Computed values

- ordered SrS$_{0.25}$Te$_{0.75}$ (space group #65): PBEsol mean atomic volume 34 A^3/atom
- S$_{2}$SeTe$_{3}$Zn$_{6}$ (space group #1): r²SCAN harmonic mean of the directional hole effective masses 0.325 m_0, excess enthalpy over a mechanical mixture of Cc Zn$_{3}$SSe$_{2}$ and Cc Zn$_{3}$STe$_{2}$ 7.929 meV/atom
- AsSnTe$_{3}$, $\mathrm{Al_{As}}$ center in a sheet, 1-in-7 replacement: LDA electronic density of states near the Fermi level (within about 0.4 eV) 0.440 states/eV per atom
- CaLi$_{4}$Sb$_{2}$ (space group #166), (10$\bar{1}$1)-oriented surface, 7.9 Å thin film: HSE06 average nearest-neighbor distance ⟨d$_{NN}$⟩ 2.691 angstrom, extent of the slab's atomic coordinates along the surface normal 7.193 angstrom, closest atom–atom distance 2.551 angstrom
- Zn5STe4 (space group Cm), P substituting for Te (site 2 of 2), 1 in 12: PET-MAD-S 1.6+D3(BJ) (machine-learned potential) substitution energy E$_{sub}$ 0.8 eV
- Hf$_{2}$PtS$_{4}$Se$_{2}$ (space group #156), $\mathrm{As_{Se}}$ center (next to 3 Hf), As doping level: 25%: LDA calculated gap between the highest occupied and lowest unoccupied levels 0.000 eV
- ordered Mn$_{2}$Ga$_{0.5}$Al$_{2.5}$ (space group #12), (100)-oriented surface, 11.8 Å thin film: SevenNet-l3i5 (machine-learned potential) surface energy γ 1.5 J m⁻²
- Pd3In (space group Pm-3m), Sb substituting for In, 1 in 8: r²SCAN electronic density of states near the Fermi level (within about 0.4 eV) 0.666 states/eV per atom
- P$_{2}$PdW (space group #194), $\mathrm{Bi_{P}}$ center, 1-in-16 replacement: TM (remark: doubtful: it includes the strain energy of another functional's geometry) substitution energy E$_{sub}$ 2.4 eV
- Fe4Ge (space group I4/m), (110) surface, 4.4 Å film: r²SCAN electronic density of states near the Fermi level (within about 0.2 eV) 0.847 states/eV per atom, spin polarization near the Fermi level -50.30 %, maximum local spin moment 2.964 μ_B
- AsBaCu (space group #198), (001)-oriented surface, 6.6 Å thin film: AM05 (remark: doubtful: it includes the strain energy of another functional's geometry) surface energy γ 0.7 J m⁻²
- ordered CoNiGe$_{0.5}$Si$_{1.5}$ (space group #42): PET-OMat-S (machine-learned potential) (remark: doubtful: it relaxed to a cell whose proportions differ from the given one's by over 8%) heat of formation -0.4 eV atom⁻¹
- Pd$_{13}$Si$_{2}$ (space group #2), $\mathrm{Bi_{Si}}$ center, 1-in-4 replacement: r²SCAN substitution energy E$_{sub}$ 1.6 eV
- Cl$_{4}$K$_{2}$O$_{2}$Os (space group #139), (101)-oriented surface, 10.8 Å thin film: HSE06 (remark: doubtful: the cells may differ in a second way, such as a distortion that only some of them made, so their differences needn't come from the stated change) calculated energy band gap 3.4 eV
- Mg2Sc3Ag (space group P4/mmm), neutral H interstitial, 24-atom cell: LDA electronic density of states near the Fermi level (within about 0.4 eV) 1.069 states/eV per atom
- BaLa$_{4}$ (space group #139): r²SCAN mean atomic volume 41 A^3/atom
- VPd2NiGe2 (space group P21/m): r²SCAN unit cell dimension a 6.870 angstrom, unit-cell parameter b 3.437 angstrom, lattice constant c 7.864 angstrom, mass per unit volume 9.194 g/cm3, average nearest-neighbor distance ⟨d$_{NN}$⟩ 2.469 angstrom, angle between the a and c axes of the conventional cell 114.5 deg
- double perovskite lanthanum zinc titanate, (010)-oriented surface, 8.4 Å thin film: HSE06 average nearest-neighbor distance ⟨d$_{NN}$⟩ 2.012 angstrom, extent of the slab's atomic coordinates along the surface normal 7.585 angstrom, closest atom–atom distance 1.817 angstrom
- CoMn$_{2}$Sb (space group #216), (110)-oriented surface, 6.3 Å thin film: SCAN+rVV10 magnetization M 2.2 μB/atom
- Au$_{2}$NiZn$_{2}$ (space group #12): SevenNet-l3i5 (machine-learned potential) (remark: without LO-TO splitting) top zone-centre optical mode 193 cm-1
- Co$_{2}$Si$_{2}$Y (space group #139): LDA electronic density of states near the Fermi level (within about 0.4 eV) 0.611 states/eV per atom
- Ga$_{3}$Mg$_{3}$Ni$_{2}$Pd (space group #174): HSE06 electronic density of states near the Fermi level (within about 0.4 eV) 0.290 states/eV per atom
- Bi$_{2}$Hg (space group #164), (10$\bar{1}$0)-oriented surface, 11.7 Å thin film: r²SCAN surface energy γ 0.5 J m⁻²
- Ge$_{2}$Pt$_{4}$Sr (space group #136), neutral $\mathrm{v_{Sr}}$ center, pure-element reservoirs, 28-atom supercell: PET-OMat-S (machine-learned potential) ΔE$_{f}$ 2.8 eV
- Cd$_{2}$CuO$_{8}$P$_{2}$ (space group #2), (001)-oriented surface, 19.5 Å thin film: r2SCAN+D3(BJ)-ATM magnetization M 0.1 μB/atom
- BiSe$_{6}$Sn$_{5}$ (space group #12): r²SCAN mean atomic volume 28 A^3/atom
- RhPdAs (space group P4/nmm), (100) surface, 7.7 Å film: HSE06 (remark: doubtful: it includes the strain energy of another functional's geometry) surface energy γ 1.4 J m⁻²
- orthorhombic NiGe (space group Pnma): LDA electronic density of states near the Fermi level (within about 0.2 eV) 0.294 states/eV per atom
- CHf$_{2}$N$_{2}$Ti (space group #164): rSCAN electronic density of states near the Fermi level (within about 0.4 eV) 0.325 states/eV per atom
- Nb$_{7}$S$_{12}$ (space group #12), two-dimensional crystal, 2L: PBEsol+DMFT max. long-lived d moment (PM state) 0.810 μ_B, max. instantaneous d moment 1.793 μ_B, m*/m$_{band}$ 1.532
- ordered Mg$_{0.5}$Zn$_{0.5}$Ge$_{0.5}$Si$_{0.5}$As$_{2}$ (space group #82): MACE-MPA-0+D3(BJ) (machine-learned potential) second-order elastic constant C$_{44}$ 36.05 GPa, highest Γ-point phonon frequency of the simulation cell 372.2 cm-1, excess enthalpy over a mechanical mixture of I$\bar{4}$ Zn$_{2}$GeSiAs$_{4}$ and I$\bar{4}$ Mg$_{2}$GeSiAs$_{4}$ 15.36 meV/atom, Poisson's ratio ν$_{H}$ in the Hill approximation 0.348, v$_{L}$ (polycrystal) 4.785 km s⁻¹, aggregate shear-wave velocity V$_{S}$ 2.309 km s⁻¹
- ordered CaSi$_{0.5}$Ge$_{0.5}$O$_{3}$ (space group #225): r²SCAN compression modulus 224 GPa